DFT results

When α-VO(TeO3) (temperature: 600 K) is calculated with r2SCAN+U, the lattice contribution to the thermal conductivity along a within one grain of size 100 nm is 3.0 W m-1 K-1, the b-axis κ_ph within one 100 nm crystallite is 2.6 W m-1 K-1 and the κ_L along c in a single 100 nm grain is 2.9 W m-1 K-1. We ran r2SCAN on YRh4B4 [P42/nmc] and found that its combined compliance S11 + S12 (0 K) is 2.18 1/TPa, its elastic compliance S13 at 0 K is -0.79 1/TPa and its elastic compliance S33 at 0 K is 3.01 1/TPa. When TaRu3 [Pm-3m] is calculated with r2SCAN, the plasma frequency is 8.0 eV, the v_F,rms is 0.61 ×10⁶ m/s, the N_↑(E_F) + N_↓(E_F) is 0.97 per eV per atom, the EPC constant λ is 0.76, the electron–phonon transport coupling constant λ_tr is 0.75 and the λ_tr-weighted median phonon energy is 17 meV. We ran r2SCAN on hexagonal Mn3Ge (temperature: 600 K) and found that its phonon frequency at which cumulative κ_lat reaches 50% of the total is 131 1/cm and its phonon frequency at which cumulative κ_lat reaches 90% of the total is 200 1/cm.